Calculated properties

derived from the RPA on the spins' coupling (on r2SCAN+U's orbitals) gives samarium copper oxide [#64] a lead of the best antiparallel order over parallel spins by the RPA of 215 meV per magnetic atom.
derived from the RPA on the spins' coupling (on r2SCAN+U's orbitals) gives Fe₈O₉(OH)₆ [#6] a lead of the best antiparallel order over parallel spins by the RPA of 172 meV per magnetic atom.
derived from the RPA on the spins' coupling (on r2SCAN+U's orbitals) gives lanthanum orthochromite [#167] a lead of the best antiparallel order over parallel spins by the RPA of 69 meV per magnetic atom.
derived from the RPA on the spins' coupling (on r2SCAN+U's orbitals) predicts that Mn₂SiTe₄ [#49] has a lead of the best antiparallel order over parallel spins by the RPA of 230 meV per magnetic atom.
derived from the RPA on the spins' coupling (on r2SCAN+U's orbitals) gives the calcium vanadium oxide Ca₂VO₃ [#164] a lead of the best antiparallel order over parallel spins by the RPA of 85 meV per magnetic atom.
derived from the RPA on the spins' coupling (on r2SCAN+U's orbitals) predicts that Mg3V2O5 [P21/m] has a lead of the best antiparallel order over parallel spins by the RPA of 339 meV per magnetic atom.
derived from the RPA on the spins' coupling (on r2SCAN+U's orbitals) predicts that the gallium molybdenum oxide Ga₃MoO₆ [#8] has a lead of the best antiparallel order over parallel spins by the RPA of 155 meV per magnetic atom.